Q: What does DFT (r2SCAN) give for LiMgP (P4/nmm) (temperature: 600, doping: 20)?
A: The ratio of the best axis's power factor to that of a mix of grains, with holes is 1.31.

Q: What does DFT (r2SCAN) give for CuNdOTe (P4/nmm, tetragonal) (temperature: 600, doping: 20)?
A: The ratio of the best axis's power factor to that of a mix of grains, with holes is 1.47.

Q: What does DFT (r2SCAN) give for chalcopyrite CuBSe$_{2}$ (temperature: 600, doping: 20)?
A: The ratio of the best axis's power factor to that of a mix of grains, with holes is 1.06.